Computed values

the reaction ZrCpCl3* + Si* → ZrCpCl2* + SiCl* on Si-terminated ZrSi2(021) (axes c < a < b) was studied in harmonic transition-state theory on RPBE//rev-vdW-DF2, where its log10 of the forward reaction rate per site in s⁻¹ at unit coverages and 200 °C equals 7.0, its log10 of the forward reaction rate per site in s⁻¹ at unit coverages and 300 °C equals 7.9, its log10 of the forward reaction rate per site in s⁻¹ at unit coverages and 400 °C equals 8.5 and its log10 of the reverse rate coefficient in s⁻¹ per surface site at 300 °C, for unit coverages of the reacting species equals 2.4.

Within harmonic transition-state theory on r2SCAN+rVV10//rev-vdW-DF2, the reaction Ni(cyclo[C(CHCH3)CHCHCHCH])* → Ni* + cyclo[C(CHCH3)CHCHCHCH]* on Ni-terminated δ-Ni2Si(100) (axes b < a < c) precovered with 15.3 Si per nm² (1.05 nm² cell) (remark: the same calculation in rev-vdW-DF2 missed its lab check on clean surfaces' barriers; the saddle has no imaginary mode on a rigid slab; DFT didn't follow the whole path; the saddle is mainly another motion than the bond's breaking) is found to have a log₁₀ of the forward rate constant k_f (s⁻¹) at 200 °C of 4.3, a log₁₀ of the forward rate constant k_f (s⁻¹) at 300 °C of 5.7, a log₁₀ of the forward rate constant k_f (s⁻¹) at 400 °C of 6.7 and a log10 of the reverse rate coefficient in s⁻¹ per surface site at 300 °C, for unit coverages of the reacting species of 5.8.